With DFT-PBEsol, we obtain for GaBAs₂ (R3m) (+2% isotropic strain within the (101̄0) plane) a lowest zone-centre optic mode frequency (negative when imaginary) of 81.11 1/cm.